Computed values

compound & symmetry & functional & formation enthalpy [eV per atom] \\
\hline
monoclinic Sc$_5$AlN$_6$ & C2/m & SevenNet-0 (machine-learned potential) & -1.8 \\